Relaxed structures from a DFT study of As on Ga's site at the Ga core of the 90° Shockley partial in GaP (F-43m)

They can include metastable forms and reference structures, such as a clean host or a free molecule. Learned potentials proposed many of the starting structures, and made any amorphous part.

The defect in the dipole's cell (AsGa287P288, charge +2), relaxed in r2SCAN:
576
Lattice="18.8726 -18.9398 0.0166 21.1277 18.9398 -0.0294 0 0 15.4207" pbc="T T T"
Ga 21.847 -15.373 0.013
P 15.07 -13.013 0.012
Ga 17.302 -12.222 0.012
P 10.556 -9.856 0.023
P 17.274 -9.855 0.008
Ga 19.504 -9.071 0.005
P 19.544 -6.706 0.002
Ga 28.377 -5.964 0.017
Ga 8.279 -5.856 0.019
Ga 21.773 -5.914 -0.001
P 28.441 -3.597 0.012
P 8.211 -3.483 0.02
Ga 3.67 -2.754 0.016
Ga 10.427 -2.589 0.041
P 3.335 -0.397 0.046
Ga 1.071 0.402 -0.001
Ga 13.721 0.599 0.023
P 34.08 2.713 0.002
P 7.308 2.773 -0.003
Ga 22.576 3.567 -0.012
Ga 36.305 3.564 -0.012
P 16.04 5.93 -0.003
P 22.681 5.927 -0.006
P 29.43 5.866 0.033
Ga 18.263 6.709 -0.008
Ga 24.925 6.71 0
Ga 31.676 6.688 0.001
P 11.666 9.029 -0.013
P 18.286 9.062 -0.002
P 24.96 9.078 -0.002
Ga 13.873 9.802 0.022
Ga 20.501 9.863 -0.009
Ga 27.198 9.874 0.011
P 20.466 12.225 -0.012
P 27.179 12.249 -0.002
Ga 16.048 12.939 -0.009
Ga 22.683 13.02 -0.013
P 22.579 15.382 -0.023
Ga 18.126 16.146 -0.023
Ga 7.746 0.423 0.072
Ga 29.417 3.476 0.086
P 13.851 12.149 0.065
Ga 30.662 -2.895 0.221
P 10.076 -0.247 0.151
P 31.265 -0.602 0.747
P 33.331 -0.603 1.639
Ga 23.412 0.409 1.847
P 16.324 -16.171 1.932
Ga 18.54 -15.37 1.936
P 18.426 -13.012 1.935
P 25.034 -12.975 1.915
Ga 13.911 -12.253 1.94
Ga 20.641 -12.221 1.933
P 13.906 -9.864 1.935
P 20.611 -9.862 1.929
P 27.219 -9.869 1.903
Ga 16.152 -9.074 1.937
Ga 22.823 -9.065 1.928
Ga 29.437 -9.143 1.922
P 29.432 -6.81 1.93
P 16.194 -6.698 1.938
P 22.856 -6.708 1.925
P 9.446 -6.636 1.944
Ga 18.443 -5.919 1.93
Ga 25.073 -5.936 1.921
Ga 11.705 -5.848 1.905
P 18.571 -3.551 1.928
P 25.169 -3.574 1.916
P 11.766 -3.461 1.856
Ga 33.753 -2.925 1.93
Ga 14.088 -2.76 1.907
Ga 20.822 -2.751 1.916
Ga 27.383 -2.823 1.932
P 27.708 -0.463 1.862
P 14.504 -0.404 1.944
P 21.144 -0.397 1.891
Ga 16.782 0.406 1.915
Ga 37.764 0.411 1.886
P 4.067 2.767 1.924
P 17.009 2.76 1.914
P 23.696 2.761 1.902
Ga 32.838 3.433 1.93
Ga 25.979 3.525 1.914
Ga 6.228 3.625 1.909
Ga 19.247 3.559 1.912
P 32.791 5.838 1.919
P 19.349 5.916 1.919
P 26.053 5.898 1.921
P 12.743 5.957 1.926
Ga 8.362 6.731 1.86
Ga 14.961 6.702 1.935
Ga 21.577 6.718 1.92
P 14.976 9.044 1.946
P 21.611 9.08 1.921
P 28.333 9.065 1.939
Ga 17.183 9.837 1.928
Ga 23.841 9.875 1.923
P 17.148 12.192 1.927
P 23.816 12.242 1.918
Ga 19.347 12.999 1.917
Ga 26.046 13.049 1.926
P 19.239 15.36 1.904
Ga 21.432 16.169 1.901
P 21.124 18.531 1.892
Ga 9.436 -9.035 1.955
Ga 31.628 -6.06 2.035
P 4.839 -3.522 1.954
Ga 7.071 -2.674 1.976
Ga 4.448 0.414 1.968
P 10.474 2.877 1.955
Ga 12.675 3.624 1.964
Ga 28.309 6.673 1.964
P 6.741 -0.315 2.064
P 30.49 2.655 2.064
P 31.589 -3.721 2.169
Ga 10.397 0.562 2.211
Ga 29.861 0.365 2.373
Ga 26.602 0.385 3.74
Ga 34.305 0.387 3.712
Ga 26.113 -9.111 3.838
P 26.118 -6.772 3.846
Ga 21.772 -5.916 3.85
P 28.332 -3.769 3.846
P 21.893 -3.554 3.843
Ga 24.12 -2.766 3.839
P 24.393 -0.408 3.811
P 36.605 -0.414 3.755
Ga 1.074 0.406 3.835
Ga 20.072 0.407 3.833
P 34.051 2.736 3.835
P 13.76 2.786 3.85
P 20.339 2.762 3.834
Ga 22.588 3.56 3.831
Ga 36.299 3.552 3.823
P 22.691 5.925 3.841
P 9.445 6.074 3.823
Ga 24.935 6.714 3.846
P 24.975 9.089 3.847
Ga 20.498 9.859 3.849
P 20.46 12.218 3.844
P 27.219 12.288 3.85
Ga 22.674 13.013 3.842
P 22.557 15.372 3.832
Ga 18.129 16.17 3.822
P 19.644 -16.174 3.863
Ga 21.844 -15.371 3.867
P 15.066 -13.024 3.862
P 21.74 -13.016 3.861
Ga 17.299 -12.23 3.861
Ga 23.939 -12.217 3.856
P 10.557 -9.871 3.876
P 17.276 -9.865 3.859
P 23.905 -9.869 3.853
Ga 19.505 -9.076 3.857
Ga 12.794 -9.043 3.864
P 12.817 -6.651 3.856
P 19.547 -6.712 3.853
Ga 28.338 -6.09 3.856
Ga 15.08 -5.889 3.865
Ga 8.335 -5.788 3.88
P 34.845 -3.62 3.873
P 15.182 -3.51 3.868
P 8.354 -3.367 3.885
Ga 3.637 -2.761 3.864
Ga 10.744 -2.733 3.852
Ga 17.474 -2.75 3.853
P 11.456 -0.455 3.938
P 3.305 -0.402 3.852
P 17.798 -0.395 3.868
Ga 13.605 0.443 3.939
P 27.073 2.715 3.866
P 7.266 2.906 3.859
Ga 15.973 3.565 3.859
Ga 9.417 3.771 3.851
P 16.046 5.915 3.858
P 29.424 5.857 3.917
Ga 18.262 6.703 3.85
Ga 31.677 6.672 3.856
Ga 11.668 6.758 3.85
P 11.668 9.087 3.851
P 18.286 9.056 3.851
Ga 13.888 9.809 3.881
Ga 27.216 9.897 3.859
P 13.872 12.142 3.921
Ga 16.053 12.963 3.861
Ga 7.77 0.604 4.034
Ga 29.401 3.467 3.983
Ga 30.447 -2.923 4.098
P 29.88 -0.615 4.642
Ga 9.955 0.601 5.319
P 27.804 -0.606 5.507
P 33.429 -0.465 5.689
Ga 37.731 0.402 5.698
P 10.502 2.866 5.702
P 21.122 18.541 5.728
P 16.298 -16.177 5.784
Ga 18.522 -15.379 5.788
P 18.416 -13.019 5.791
P 25.027 -12.966 5.8
Ga 13.947 -12.221 5.794
Ga 20.632 -12.228 5.789
P 20.603 -9.867 5.787
P 13.926 -9.848 5.789
P 27.21 -9.826 5.783
Ga 16.167 -9.066 5.787
Ga 22.815 -9.072 5.78
Ga 29.433 -9.11 5.798
Ga 9.438 -9.044 5.804
P 29.433 -6.776 5.806
P 16.209 -6.698 5.78
P 22.845 -6.718 5.78
P 9.449 -6.647 5.805
Ga 25.062 -5.962 5.777
Ga 11.712 -5.861 5.812
Ga 18.453 -5.917 5.78
P 18.582 -3.553 5.771
P 25.135 -3.608 5.775
P 4.805 -3.55 5.786
P 11.78 -3.475 5.835
Ga 27.346 -2.914 5.757
Ga 20.829 -2.751 5.771
Ga 33.738 -2.83 5.786
Ga 7.019 -2.696 5.785
Ga 14.1 -2.699 5.826
P 6.515 -0.364 5.803
P 21.14 -0.397 5.763
Ga 4.309 0.409 5.798
Ga 16.747 0.405 5.831
Ga 23.379 0.418 5.752
P 4.048 2.772 5.785
P 17.044 2.759 5.777
P 23.676 2.769 5.769
Ga 32.921 3.539 5.803
Ga 6.212 3.629 5.796
Ga 12.712 3.607 5.772
Ga 19.267 3.556 5.769
Ga 25.944 3.55 5.768
P 19.361 5.917 5.774
P 26.04 5.916 5.781
P 32.841 5.907 5.782
P 12.749 5.95 5.762
Ga 14.964 6.706 5.788
Ga 21.585 6.713 5.771
Ga 28.295 6.695 5.819
Ga 8.342 6.784 5.761
P 14.981 9.049 5.805
P 21.613 9.075 5.774
P 28.327 9.077 5.794
Ga 17.189 9.834 5.78
Ga 23.84 9.864 5.774
P 17.158 12.184 5.779
P 23.806 12.229 5.769
Ga 19.35 13.009 5.77
Ga 26.032 13.027 5.77
P 19.237 15.372 5.756
Ga 21.431 16.177 5.757
Ga 31.639 -6.041 5.861
P 31.609 -3.701 5.946
P 14.482 -0.347 5.932
P 30.685 2.701 5.924
Ga 31.289 0.407 6.227
P 9.707 -0.403 7.425
Ga 10.397 -2.693 7.637
P 24.544 -0.406 7.619
Ga 26.852 0.389 7.576
Ga 34.542 0.372 7.573
Ga 9.469 3.673 7.63
P 19.631 -16.176 7.72
Ga 21.827 -15.371 7.721
P 15.071 -13.014 7.727
P 21.739 -13.01 7.719
Ga 17.303 -12.223 7.723
Ga 23.929 -12.177 7.712
P 10.558 -9.864 7.735
P 17.276 -9.857 7.719
P 23.915 -9.83 7.712
Ga 12.803 -9.065 7.724
Ga 19.506 -9.071 7.716
Ga 26.127 -9.052 7.71
P 12.848 -6.687 7.716
P 19.546 -6.706 7.712
P 26.156 -6.704 7.713
Ga 28.377 -5.959 7.728
Ga 8.261 -5.891 7.728
Ga 15.105 -5.915 7.714
Ga 21.774 -5.913 7.709
P 15.24 -3.551 7.707
P 28.442 -3.593 7.723
P 34.838 -3.644 7.701
P 8.171 -3.526 7.722
P 21.898 -3.547 7.702
Ga 3.656 -2.755 7.723
Ga 17.509 -2.762 7.707
Ga 24.13 -2.754 7.698
P 17.864 -0.414 7.71
P 36.75 -0.42 7.661
Ga 1.057 0.401 7.716
Ga 7.532 0.419 7.749
Ga 20.087 0.408 7.692
P 27.108 2.735 7.671
P 34.08 2.713 7.714
P 7.32 2.796 7.694
P 20.344 2.763 7.7
P 13.836 2.901 7.69
Ga 16.025 3.627 7.697
Ga 22.584 3.567 7.699
Ga 36.306 3.563 7.701
P 22.684 5.926 7.704
P 29.429 5.863 7.743
P 9.45 6.002 7.663
P 16.082 5.962 7.709
Ga 11.665 6.734 7.685
Ga 18.289 6.733 7.703
Ga 24.925 6.706 7.711
Ga 31.676 6.682 7.712
P 11.668 9.064 7.697
P 18.301 9.081 7.709
P 24.955 9.071 7.708
Ga 13.879 9.822 7.733
Ga 20.511 9.874 7.702
Ga 27.191 9.86 7.721
P 20.468 12.232 7.699
P 27.163 12.231 7.706
Ga 16.053 12.949 7.701
Ga 22.683 13.023 7.697
P 22.57 15.383 7.687
Ga 18.13 16.152 7.689
P 3.314 -0.398 7.759
Ga 29.415 3.474 7.796
P 13.855 12.165 7.776
Ga 30.663 -2.893 7.932
Ga 13.418 0.6 7.858
P 31.266 -0.6 8.458
Ga 11.179 0.637 8.849
P 33.332 -0.601 9.351
P 11.772 -3.418 9.519
P 10.563 2.847 9.499
P 16.323 -16.171 9.648
P 18.425 -13.012 9.649
P 25.029 -12.97 9.624
Ga 20.639 -12.221 9.647
P 20.61 -9.861 9.643
P 27.213 -9.849 9.628
Ga 16.155 -9.078 9.65
Ga 22.822 -9.063 9.643
Ga 29.435 -9.134 9.637
P 29.432 -6.802 9.644
P 22.856 -6.706 9.638
Ga 18.447 -5.921 9.643
Ga 25.072 -5.932 9.64
Ga 11.709 -5.819 9.603
P 18.579 -3.555 9.644
P 25.167 -3.571 9.63
Ga 33.754 -2.923 9.642
Ga 27.383 -2.822 9.644
Ga 14.125 -2.706 9.601
Ga 20.828 -2.75 9.631
P 27.706 -0.462 9.573
P 14.624 -0.383 9.63
P 21.165 -0.397 9.607
Ga 16.831 0.403 9.637
Ga 23.425 0.409 9.561
Ga 37.769 0.411 9.607
P 4.055 2.767 9.63
P 17.048 2.762 9.623
P 23.699 2.762 9.618
Ga 32.837 3.433 9.643
Ga 25.98 3.526 9.627
Ga 6.21 3.629 9.584
Ga 19.266 3.563 9.628
Ga 12.718 3.697 9.574
P 32.791 5.837 9.632
P 19.362 5.921 9.631
P 26.054 5.899 9.633
P 12.766 6.013 9.623
Ga 14.984 6.73 9.632
Ga 21.584 6.721 9.632
Ga 8.352 6.758 9.587
P 21.614 9.082 9.633
P 28.335 9.067 9.649
Ga 17.193 9.852 9.637
Ga 23.841 9.874 9.634
P 17.154 12.203 9.639
P 23.812 12.24 9.629
Ga 19.352 13.007 9.629
Ga 26.04 13.04 9.635
P 19.242 15.365 9.617
Ga 21.435 16.172 9.616
P 21.132 18.535 9.621
Ga 18.538 -15.37 9.653
Ga 13.911 -12.256 9.657
P 13.908 -9.868 9.658
Ga 9.44 -9.033 9.664
P 16.201 -6.705 9.651
P 9.452 -6.634 9.65
Ga 31.629 -6.055 9.748
P 4.822 -3.533 9.659
Ga 7.051 -2.703 9.683
Ga 4.414 0.414 9.689
Ga 28.311 6.674 9.675
P 14.988 9.067 9.655
P 6.698 -0.344 9.777
P 30.489 2.655 9.776
P 31.59 -3.718 9.881
Ga 29.86 0.365 10.083
P 11.287 -0.299 11.049
Ga 34.304 0.386 11.424
Ga 9.463 3.669 11.421
Ga 10.731 -2.629 11.486
P 24.396 -0.406 11.529
P 36.603 -0.415 11.469
Ga 13.506 0.43 11.498
Ga 26.605 0.386 11.455
P 34.051 2.735 11.548
P 13.749 2.781 11.486
P 7.27 2.927 11.537
Ga 15.963 3.56 11.536
Ga 22.592 3.563 11.549
Ga 36.299 3.551 11.539
P 9.463 5.999 11.501
Ga 11.664 6.751 11.544
P 22.564 15.375 11.546
Ga 18.128 16.168 11.536
P 19.65 -16.175 11.579
Ga 21.849 -15.372 11.582
P 15.066 -13.025 11.578
P 21.742 -13.018 11.575
Ga 17.299 -12.231 11.575
Ga 23.939 -12.219 11.568
P 10.557 -9.864 11.588
P 17.277 -9.865 11.574
P 23.905 -9.871 11.567
Ga 19.505 -9.077 11.57
Ga 26.114 -9.113 11.565
Ga 12.788 -9.021 11.575
P 26.118 -6.773 11.566
P 19.548 -6.713 11.568
P 12.808 -6.617 11.566
Ga 28.337 -6.09 11.572
Ga 15.082 -5.888 11.57
Ga 21.772 -5.915 11.564
Ga 8.339 -5.784 11.581
P 28.331 -3.77 11.559
P 21.895 -3.554 11.559
P 34.844 -3.622 11.586
P 15.182 -3.516 11.568
P 8.358 -3.362 11.575
Ga 3.646 -2.762 11.583
Ga 17.477 -2.753 11.565
Ga 24.121 -2.763 11.554
P 3.335 -0.4 11.603
P 17.851 -0.403 11.579
Ga 1.091 0.406 11.567
Ga 20.106 0.408 11.556
P 27.075 2.717 11.579
P 20.344 2.765 11.556
P 16.044 5.911 11.558
P 22.694 5.928 11.555
P 29.425 5.86 11.629
Ga 18.26 6.702 11.556
Ga 24.938 6.717 11.558
Ga 31.678 6.677 11.568
P 11.664 9.08 11.563
P 18.286 9.056 11.561
P 24.977 9.092 11.558
Ga 13.885 9.804 11.59
Ga 20.498 9.859 11.56
Ga 27.218 9.901 11.569
P 13.87 12.138 11.633
P 20.462 12.219 11.556
P 27.221 12.293 11.558
Ga 16.051 12.96 11.573
Ga 22.676 13.014 11.555
Ga 7.693 0.642 11.699
Ga 29.402 3.47 11.695
Ga 30.447 -2.924 11.811
P 29.88 -0.616 12.353
As 9.978 0.469 12.753
P 27.805 -0.606 13.22
P 10.464 2.74 13.313
P 33.424 -0.469 13.399
Ga 37.73 0.4 13.41
Ga 12.675 3.549 13.389
P 21.121 18.537 13.444
P 16.303 -16.178 13.497
Ga 18.527 -15.38 13.503
P 18.417 -13.019 13.504
P 25.038 -12.971 13.508
Ga 13.944 -12.214 13.504
Ga 20.634 -12.229 13.502
P 20.604 -9.869 13.499
P 27.224 -9.875 13.49
P 13.923 -9.837 13.495
Ga 16.165 -9.063 13.498
Ga 22.815 -9.075 13.492
Ga 29.435 -9.125 13.512
Ga 9.44 -9.029 13.514
P 29.432 -6.788 13.519
P 16.204 -6.695 13.49
P 22.845 -6.72 13.492
P 9.45 -6.626 13.512
Ga 25.062 -5.961 13.491
Ga 18.45 -5.918 13.492
Ga 11.691 -5.782 13.505
P 18.579 -3.555 13.486
P 25.136 -3.608 13.489
P 4.83 -3.54 13.5
P 11.722 -3.361 13.529
Ga 27.346 -2.914 13.469
Ga 20.828 -2.752 13.486
Ga 33.734 -2.834 13.497
Ga 7.057 -2.697 13.493
Ga 14.064 -2.742 13.513
P 14.439 -0.386 13.488
P 21.148 -0.399 13.49
Ga 4.389 0.409 13.541
Ga 16.751 0.41 13.485
Ga 23.385 0.42 13.473
P 4.074 2.768 13.494
P 17.004 2.761 13.481
P 23.679 2.771 13.485
Ga 32.921 3.541 13.514
Ga 6.235 3.63 13.507
Ga 19.248 3.555 13.48
Ga 25.947 3.554 13.481
P 12.722 5.902 13.46
P 19.351 5.914 13.484
P 26.044 5.92 13.493
P 32.841 5.91 13.493
Ga 8.374 6.719 13.456
Ga 14.943 6.677 13.483
Ga 21.58 6.712 13.483
Ga 28.297 6.702 13.53
P 14.968 9.025 13.513
P 21.613 9.075 13.485
P 28.331 9.086 13.505
Ga 17.179 9.82 13.488
Ga 23.842 9.867 13.486
P 17.153 12.173 13.49
P 23.814 12.234 13.48
Ga 19.346 13.002 13.481
Ga 26.043 13.035 13.483
P 19.237 15.366 13.467
Ga 21.433 16.173 13.471
Ga 31.637 -6.048 13.573
P 6.64 -0.354 13.565
P 30.685 2.702 13.635
P 31.607 -3.707 13.657
Ga 31.287 0.407 13.938
P 24.547 -0.406 15.335
Ga 26.855 0.39 15.288
Ga 34.537 0.371 15.28
P 19.646 -16.176 15.429
P 21.746 -13.012 15.427
Ga 23.937 -12.183 15.423
P 23.919 -9.835 15.42
Ga 26.135 -9.071 15.409
Ga 12.796 -9.045 15.423
P 12.83 -6.658 15.406
P 26.16 -6.718 15.418
Ga 15.094 -5.911 15.421
P 34.834 -3.652 15.41
P 15.215 -3.542 15.413
P 21.898 -3.549 15.414
Ga 17.492 -2.765 15.414
Ga 24.13 -2.753 15.409
P 17.811 -0.41 15.406
P 36.742 -0.425 15.368
Ga 20.06 0.408 15.399
P 27.111 2.736 15.382
P 20.327 2.761 15.408
P 13.7 2.885 15.401
Ga 9.473 3.543 15.35
Ga 15.969 3.591 15.409
P 9.473 5.903 15.365
Ga 11.664 6.692 15.397
